Computed values

formula	space group	system	method	remark	result
Ba2Ag2S2Se	C2/m	-	DFT (PBEsol)	doubtful	mean electronic relative permittivity 7.297; long-wavelength refractive index (mean over directions) 2.701
HfCoNiSi2	I-4m2	-	PET-OMat-S (machine-learned potential)	-	formation energy -0.7 eV per atom
Ta4W2Ti3	P-3m1	-	DFT (PBEsol)	without LO-TO splitting	highest zone-center phonon 220 cm⁻¹
Zr3S4Te2	P3m1	under biaxial strain of -3% in the (0001) plane, other dimensions fixed	HSE06+D3(BJ)	-	density of states within about 0.2 eV of the Fermi level 0.212 states/eV per atom; energy relative to the unstrained cell 20.37 meV/atom; mean in-plane stress, positive in tension -4.589 GPa
RbAlSi	P6_3/mmc	-	DFT (PBEsol)	doubtful	static dielectric constant 20
Cu2ZnSnSe2S2	Cmm2	-	LAK	doubtful: it includes the strain energy of another functional's geometry	energy of mixing from Cu2ZnSnS4 and Cu2ZnSnSe4 in the P-42m structure 8.326 meV/atom
RuPb2	I4/mcm	under an applied pressure of 6 GPa	DFT (PBEsol)	-	lowest optical phonon at the zone centre (negative if imaginary) 59.11 cm⁻¹
TiSi2C3	P3m1	-	HSE06 hybrid DFT	-	bulk modulus 208 GPa
ordered AgAlS0.5TeSe0.5	C2	-	HSE06 hybrid DFT	-	density 4.926 g/cm³; mean distance to the nearest neighbour 2.467 Å; lattice constant a 12.73 Å; lattice constant b 6.297 Å; lattice constant c 6.036 Å; β of the conventional cell 117.7 °
zinc-blende BeS	-	(110) in-plane biaxial strain of +2%	HSE06 hybrid DFT	-	volume 15 Å³ per atom
MoNbV4	F-43m	-	rev-vdW-DF2	-	calculated band gap 0.0 eV
BaSr2NiO4	C2/c	under an applied pressure of 5 GPa	DFT (PBEsol)	-	magnetic moment 0.2 μB per atom